First-principles data

The band of the wag of SiH2 bonded to C and Ge (mixed with the rock of CH3 bonded to Si; Si-C stretch of CH3 bonded to Si; one mode per cell) at the reacting site after the step SiH3CH3(g) → SiH2CH3* + H* (at the two atoms of one dimer (bare Si and bare Ge)) on clean Si(001)-(2×1) surface (2.4 nm² cell) was studied in rev-vdW-DF2 (remark: the product may have lower forms), where its ν̃_harm equals 647 cm⁻¹.

Within PBEsol, the band of the bend of OH bonded to two Hf (the 2nd highest in wavenumber of 3 such; one mode per cell) at the reacting site before the step O-H* + O-HfCl3* → (O)2HfCl2* + HCl (earlier: HfCl4 binds at O-H and loses Cl as HCl) on hydroxylated (-111)-oriented monoclinic HfO$_{2}$ surface with 2.3 × 10¹⁴ terminal and 2.3 × 10¹⁴ bridging OH per cm² (1.3 nm² cell) (remark: such values missed their lab check in r2SCAN+rVV10) is found to have a ν̃_harm of 1029 cm⁻¹.

The band of the bend of OH bonded to Si (the lower in wavenumber of 2 such; 2 modes per cell) at the reacting site before the step Ta-O-H* + HfCl4 → Ta-O-HfCl3* + HCl (earlier: TaCl5 binds at O-H and loses Cl as HCl, then H2O replaces the grafted group's Cl with OH, releasing HCl (four times)) on α-cristobalite SiO$_{2}$(101) surface with 4.9 single silanol groups per nm² (1.6 nm² cell) was studied in r2SCAN+rVV10 (remark: such values missed their lab check in r2SCAN+rVV10), where its intensity-weighted centroid of the harmonic frequencies equals 1001 cm⁻¹.

The band of the Si-N stretch of NH2 bonded to Hf and Si (the higher in wavenumber of 2 such; one mode per cell) at the reacting site after the step N-H* + N-Hf(NH2)3* → (N)2Hf(NH2)2* + NH3 (earlier: HfCl4 binds at N-H and loses Cl as HCl, then NH3 replaces the grafted group's Cl with NH2, releasing HCl (three times)) on (0001)-oriented β-Si$_{3}$N$_{4}$ with 6.0 NH$_{2}$ and 6.0 NH surface species per nm² (1.5 nm² cell) was studied in PBEsol (remark: such values missed their lab check in r2SCAN+rVV10; the product may have lower forms), where its ν̃_harm equals 797 cm⁻¹.